Simulation summary

- cubic diamond (C), substitutional Ni (Ni(C)), charge -2, spin 1, about C3v symmetry, nucleus: Ni with 4 C at 1.77 to 1.78 Å, part of the defect and with the most spin: DD-PBE0 on HSE06 geometries (remark: not checked against measurements) nickel-61 quadrupolar coupling constant CQ -77.4 MHz